Formula & Space group & System & Theory & Substitutional energy [eV] \\
\hline
CdGa$_{4}$P$_{4}$S & Cm & titanium substitutional on gallium (site 2 of 4), site fraction 1/12 & r2SCAN & 0.35 \\